{"compound": "Li2SrSiO4", "space_group": "#152", "method": "HSE06", "calculated lowest direct bandgap [eV]": 6.68}
{"compound": "Ag3Mn2F7", "space_group": "#139", "method": "r²SCAN+U", "heat of formation [eV atom⁻¹]": -1.99}
{"compound": "LiTiMnH6", "space_group": "F-43m", "method": "PBEsol", "calculated density [g cm⁻³]": 3.51}
{"compound": "LiMgMn2O4", "space_group": "C2/c", "method": "PBE+U", "net magnetization [μB per atom]": 0.00}
{"compound": "CeCr2B6", "space_group": "#71", "method": "r2SCAN", "net magnetization [μB per atom]": 0.00}
{"compound": "NaNbO2", "space_group": "#194", "method": "r²SCAN+rVV10", "calculated density [g cm⁻³]": 5.69, "decomposition energy (negative if stable) [meV per atom]": -101, "cohesion energy [eV atom⁻¹]": 5.92}
{"compound": "wurtzite LiBr", "space_group": "P63mc", "method": "r2SCAN", "heat of formation [eV atom⁻¹]": -1.74, "lab value": "LiBr (NaCl type, Fm-3m): formation enthalpy = -83.9 kcal/mol, or -1.82 eV/atom (298 K)"}
{"compound": "CaYTi2O6", "space_group": "#4", "method": "r²SCAN+U", "heat of formation [eV atom⁻¹]": -3.53}